DFT results

Within r²SCAN+rVV10, VSCl (C2/m) is found to have a phonon mean free path at 50% cumulative lattice thermal conductivity at 300 K (BTE, r2SCAN) of 38.2 nm, a Γ_4ph/Γ_total of heat-carrying phonons at 300 K (r2SCAN, BTE) of 4.5 % and a κ_L enhancement of the isotopically pure crystal over natural abundance at 300 K in r2SCAN with van der Waals interactions of 1.42 %.
HgGaSbTe (R3m) was studied in r²SCAN+rVV10, where its phonon mean free path at 50% cumulative lattice thermal conductivity at 300 K (BTE, r2SCAN) equals 14.1 nm and its Γ_4ph/Γ_total of heat-carrying phonons at 300 K (r2SCAN, BTE) equals 30.4 %.
Within r2SCAN, LaTa7O19 (P-6c2) is found to have a phonon mean free path at 50% cumulative lattice thermal conductivity at 300 K (BTE, r2SCAN) of 69.1 nm and a Γ_4ph/Γ_total of heat-carrying phonons at 300 K (r2SCAN, BTE) of 11.8 %.
Ba5Ga6O14 (Cmc21) was studied in r2SCAN, where its phonon mean free path at 50% cumulative lattice thermal conductivity at 300 K (BTE, r2SCAN) equals 29.1 nm and its Γ_4ph/Γ_total of heat-carrying phonons at 300 K (r2SCAN, BTE) equals 7.2 %.